DFT results

| Crystal | System | Functional | Remark | Result |
|---|---|---|---|---|
| H-terminated Si(001)-(2×1) | reaction H* + H* → H2(g) (recombinative desorption) at neighbouring atoms of two dimers in one row (Si-H and C-H), surface supercell of 2.36 nm² | r2SCAN+rVV10 | - | zero-point vibrational energy correction to the barrier height -0.19 eV; ΔE_ZPE of the reaction, with the products at infinite separation -0.25 eV |
| the reaction CH3CH2CHCH2* → CH3CHCHCH2* + H* on Ir(111) | - | optB88-vdW//rev-vdW-DF2 | the same calculation in rev-vdW-DF2 missed its lab check | reaction barrier measured from the adsorbed reactant 0.56 eV; energy of the activated complex relative to the reactant in the gas phase -0.85 eV |
| Y-doped wurtzite Al0.75Sc0.25N with Y on 8.33% of cation sites | unstressed, disorder represented by a single Al32Sc12Y4N48 quasirandom cell | HSE | not checked against measurements | a-axis lattice parameter 3.285 angstrom; c-axis lattice parameter 5.029 angstrom |
| single-atom Cu on a free-standing graphene monolayer with a 4-atom vacancy (central C + 3 first neighbours) | - | RPBE on r2SCAN+rVV10 geometries | the same calculation in r2SCAN+rVV10 missed its lab check | E_ads at the most favorable site, referenced to the isolated atom, positive for binding 1.19 eV; relative energy of the deepest site (zero: adatom on pristine sheet) -1.29 eV |
| Si0.5Ge0.5(100)-(2×1), with one H on each dimer atom | etch step (*Ge)2SiF2 + HF(g) + H2O(g) → (*Ge)SiF3 + *GeH + H2O(g) (HF breaking the Si-Ge back bond, with H2O as the proton's relay; once the site has reacted with 1 HF), at a site where one Si atom starts bonded to F at 1.60, F at 1.60, Ge at 2.37, Ge at 2.37 Å, 1.22 nm² cell | r2SCAN+rVV10 | one random arrangement of the alloy; the saddle covers only a later part of the step | silicon-fluorine distance in the transition-state geometry, for the bond that forms 1.62 angstrom; oxygen-hydrogen distance in the transition-state geometry, for the bond that forms 0.99 angstrom; germanium-hydrogen distance in the transition-state geometry, for the bond that forms 2.01 angstrom; r(F-H) at the TS, bond broken 2.65 angstrom; r(O-H) at the TS, bond broken 1.09 angstrom; r(Si-Ge) at the TS, bond broken 3.00 angstrom |
| anti-ThCr2Si2-type BiLa2O2 | relaxed using the r2SCAN functional | r²SCAN | - | ballistic conductance per unit area across the (001) plane 0.00870 ×10¹⁵ S/m²; ballistic conductance per unit area across the (100) plane 0.283 ×10¹⁵ S/m²; ballistic conductance per unit area across the (110) plane 0.367 ×10¹⁵ S/m²; ballistic conductance per unit area across the (101) plane 0.272 ×10¹⁵ S/m²; ballistic conductance per unit area across the (111) plane 0.360 ×10¹⁵ S/m² |
| Li-Al co-doped wurtzite ZnO with 8.33% Li and 8.33% Al on the cation sites | unstressed single-domain crystal, disorder represented by a single Zn40Li4Al4O48 quasirandom cell | r2SCAN+rVV10 | not checked against measurements | stiffness tensor element c11 199 GPa; stiffness tensor element c12 119 GPa; stiffness tensor element c13 102 GPa; stiffness tensor element c33 194 GPa; stiffness tensor element c44 38 GPa |
| GeO2 (rutile) | stress-free, space group P42/mnm, the ideal rutile cell's axes a ≤ b, single domain at 0 K and fixed strain | r2SCAN+rVV10 with PBEsol's Born charges and ε∞ | this method missed its lab check | large-signal εr (E ∥ b, ±1 MV/cm) 13.9; ΔPb from 0 to 1 MV/cm (E ∥ b) 1.14 μC cm⁻²; ESD at 1 MV/cm along b 0.57 J/cm³ |
| diamond-cubic Ge | substitutional arsenic atom complexed with an interstitial hydrogen atom, at the measured lattice, charge 0, atom: Ge with 1 H at 1.60 Å, 3 Ge at 2.42 Å and 1 As at 3.05 Å, 1.6 Å from the defect | HSE06 ΔSCF on r2SCAN geometries | such values missed their lab check; one k-point can split like atoms by about 0.3 eV | Ge 2p core-level binding energy shift from the defect-free crystal -0.23 eV |
| unsupported 6-cation-layer (001) slab cleaved from ferroelectric o-HfO2 (Pca21) | polar axis ∥ c, bare, relaxed in-plane cell, as-cut areas, +/− faces defined by as-cut P | LDA on r2SCAN+rVV10 geometries | not checked against measurements | polymorph energy of the bulk from which the slab was cut, measured from the monoclinic (P21/c) bulk 48.6 meV per cation |
| low quartz (SiO2) | fluorine-on-oxygen substitution complexed with an oxygen vacancy, most stable geometry for each charge state | r²SCAN | its two charges lie on unlike sites or axes; not checked against measurements | (0/−) charge transition level above the VBM 4.57 eV; pressure coefficient of ε(0/-1) − EV -69 meV/GPa; linear pressure coefficient of E_CBM − ε(0/-1) 162 meV/GPa |
| the reaction MoF3* → MoF2* + F* on Mo(111) | - | RPBE//rev-vdW-DF2 | this method puts whole depositions too far uphill | reaction energy E_rxn, non-interacting separate adsorbates -0.10 eV |
| Sc-doped wurtzite AlN with Sc on 4.17% of cation sites | unstressed, disorder represented by a single Al46Sc2N48 quasirandom cell | DFT-LDA | - | static dielectric constant perpendicular to c at fixed strain 8.28; ε33^S (static) 9.93 |
| unsupported ultrathin film of rutile-phase TiO2 (P42/mnm) consisting of 6 cation planes parallel to (110) | 2×1 in-plane supercell, unpassivated | r2SCAN+rVV10 | this method missed its lab check | percent change in the distance between cation planes 1 and 2 with respect to the bulk (counting inward from each surface and averaging the two) 0.3 %; percent change in the distance between cation planes 2 and 3 with respect to the bulk (counting inward from each surface and averaging the two) 2.5 %; percent change in the distance between cation planes 3 and 4 with respect to the bulk (counting inward from each surface and averaging the two) -0.3 % |
| CH4 adsorbed on bare Si(100), with buckled dimers (p(2×2)) | coverage 0.85 per nm², intact | RPA@PBEsol//r2SCAN+rVV10 | the same calculation in CCSD(T)-corrected RPA+rSE missed its lab check | adsorption energy E_ads (negative = exothermic) -0.11 eV |
| P42/nmc-phase ZrO2 whose cation sites are 3.12% Be and whose O sites are 1.56% vacant, the vacancies compensating the dopant | unstressed, disorder represented by a single Zr31BeO63 quasirandom cell | r2SCAN+rVV10 | the cell is held, and may deform if free | effective polar phonon frequency 210 cm-1 |